| Formula | Space group | Theory | Calculated band gap [eV] | lab value |
|---|---|---|---|---|
| WO3 | Pm-3m | DFT-HSE06 | 1.7 | WO3 (phase not stated): band gap 2.7 eV (indirect, approximate) |